First-principles data

- Mg+Ti co-substituted GaN in the zinc blende structure (cation site fractions: Mg 16.7%, Ti 16.7%), stress-free, one quasi-random Ga32Mg8Ti8N48 cell: r2SCAN+rVV10 mean Bader charge on Ga atoms 1.64 e, mean Bader charge on Ti atoms 2.03 e, mean Bader charge on Mg atoms 1.69 e, mean Bader charge on N atoms -1.71 e
- wurtzite GaN containing 16.7 at.% gadolinium relative to total cations, (0001) film at -3% biaxial strain, one quasi-random Ga40Gd8N48 cell: r2SCAN+rVV10 mean Bader charge on Ga atoms 1.64 e, mean Bader charge on Gd atoms 1.88 e, mean Bader charge on N atoms -1.68 e
- wurtzite GaN containing 16.7 at.% gadolinium relative to total cations, stress-free, one quasi-random Ga40Gd8N48 cell: r2SCAN+rVV10 mean Bader charge on Ga atoms 1.64 e, mean Bader charge on Gd atoms 1.90 e, mean Bader charge on N atoms -1.68 e
- GaN (wurtzite), Zn content 6.25% and W content 2.08% of cation sites, stress-free, one quasi-random Ga44Zn3WN48 cell: r2SCAN+rVV10 mean Bader charge on Ga atoms 1.67 e, mean Bader charge on Zn atoms 1.12 e, mean Bader charge on W atoms 2.49 e, mean Bader charge on N atoms -1.65 e
- layered hexagonal (held flat) GaN with Lu on 41.7% of the cation sites, stress-free, one quasi-random Ga28Lu20N48 cell: r2SCAN+rVV10 mean Bader charge on Ga atoms 1.63 e, mean Bader charge on Lu atoms 1.96 e, mean Bader charge on N atoms -1.76 e
- wurtzite GaN with Ca on 25% of the cation sites and Hf on 25% of the cation sites, stress-free, one quasi-random Ga24Ca12Hf12N48 cell: r2SCAN+rVV10 mean Bader charge on Ga atoms 1.62 e, mean Bader charge on Ca atoms 1.45 e, mean Bader charge on Hf atoms 2.29 e, mean Bader charge on N atoms -1.75 e
- h-BN-like GaN with 33.3% Nd substitution on the cation sublattice, layers constrained to be planar, stress-free, one quasi-random Ga32Nd16N48 cell: r2SCAN+rVV10 mean Bader charge on Ga atoms 1.59 e, mean Bader charge on Nd atoms 1.89 e, mean Bader charge on N atoms -1.69 e
- wurtzite GaN containing 33.3 at.% indium relative to total cations, (0001) film at 0% biaxial strain, one quasi-random Ga32In16N48 cell: r2SCAN+rVV10 mean Bader charge on Ga atoms 1.66 e, mean Bader charge on In atoms 1.56 e, mean Bader charge on N atoms -1.63 e
- a random zinc-blende GaAs0.5P0.5 alloy: DFT (r2SCAN) mean Bader charge of Ga 0.85 e, mean Bader charge of P -0.91 e, mean Bader charge of As -0.78 e
- polar orthorhombic (Pca21) Hf0.5Zr0.5O2 with Ga on 6.25% of the cation sites and compensating vacancies on 1.56% of the O sites, (111) film at -1% biaxial strain, one quasi-random Hf15Zr15Ga2O63 cell: r2SCAN+rVV10 mean Bader charge on Ga atoms 2.01 e, mean Bader charge on Hf atoms 2.73 e, mean Bader charge on Zr atoms 2.69 e, mean Bader charge on O atoms -1.35 e
- calcium and titanium co-doped GaN, hexagonal BN-like polymorph with planarity enforced, 25% and 25% of cation sites respectively, stress-free, one quasi-random Ga24Ca12Ti12N48 cell: r2SCAN+rVV10 mean Bader charge on Ga atoms 1.64 e, mean Bader charge on Ca atoms 1.43 e, mean Bader charge on Ti atoms 2.03 e, mean Bader charge on N atoms -1.69 e
- wurtzite GaN with Nd on 4.17% of the cation sites, stress-free, one quasi-random Ga46Nd2N48 cell: r2SCAN+rVV10 mean Bader charge on Ga atoms 1.66 e, mean Bader charge on Nd atoms 1.89 e, mean Bader charge on N atoms -1.67 e
- wurtzite GaN with Mg on 8.33% of the cation sites and Hf on 8.33% of the cation sites, (0001) film at -2% biaxial strain, one quasi-random Ga40Mg4Hf4N48 cell: r2SCAN+rVV10 mean Bader charge on Ga atoms 1.66 e, mean Bader charge on Mg atoms 1.69 e, mean Bader charge on Hf atoms 2.32 e, mean Bader charge on N atoms -1.72 e
- polar orthorhombic Hf0.5Zr0.5O2 (space group 29) with cation-site Ga at 12.5% and compensating O vacancies on 3.12% of the O sublattice, (111) film at 0% biaxial strain, one quasi-random Hf14Zr14Ga4O62 cell: r2SCAN+rVV10 mean Bader charge on Ga atoms 2.00 e, mean Bader charge on Hf atoms 2.72 e, mean Bader charge on Zr atoms 2.68 e, mean Bader charge on O atoms -1.35 e
- Zn+Si co-substituted GaN in the zinc blende structure (cation site fractions: Zn 12.5%, Si 12.5%), stress-free, one quasi-random Ga36Zn6Si6N48 cell: r2SCAN+rVV10 mean Bader charge on Ga atoms 1.66 e, mean Bader charge on Si atoms 3.14 e, mean Bader charge on Zn atoms 1.11 e, mean Bader charge on N atoms -1.77 e
- wurtzite GaN with Zn on 4.17% of the cation sites and Ti on 4.17% of the cation sites, stress-free, one quasi-random Ga44Zn2Ti2N48 cell: r2SCAN+rVV10 mean Bader charge on Ga atoms 1.67 e, mean Bader charge on Zn atoms 1.12 e, mean Bader charge on Ti atoms 2.05 e, mean Bader charge on N atoms -1.66 e